DFT results

Q: What does DFT (PBE) give for CaGe<sub>2</sub>O<sub>6</sub>Sr (P4/mmm, No. 123)?
A: The computed band-gap energy is 0.16 eV.

Q: What does PBE+D3(BJ) give for cupric selenide (Fm-3m, No. 225)?
A: The computed band-gap energy is 0.00 eV.

Q: What does HSE06@PBE give for ordered WSe<sub>1.5</sub>Te<sub>0.5</sub> (P3m1, No. 156) (P3m1 configuration, 24% heteroatomic pairs)?
A: The computed band-gap energy is 1.14 eV.

Task: estimate the HSE06@PBE result for ZrSiC2 (R3m) (+0.75% uniaxial strain along [0001]).
Answer: computed band-gap energy 1.80 eV